First-principles data

A pair made of Si-site Be and Si-site As in 4H-silicon carbide (P6_3mc) (4H polytype, charge 0, spin 1/2, on the hexagonal site of Si and the quasi-cubic site of Si, about C1 symmetry, nucleus: C with 4 Si at 1.89 to 1.90 Å, 2.96 Å from the atom with the most spin) was studied in HSE, where its principal ¹³C hyperfine value (smallest in size) equals 5.14 MHz, its principal ¹³C hyperfine value (middle in size) equals 5.34 MHz, its principal ¹³C hyperfine value (largest in size) equals 25.9 MHz and its core-polarization part of the isotropic ¹³C hyperfine coupling equals -7.55 MHz.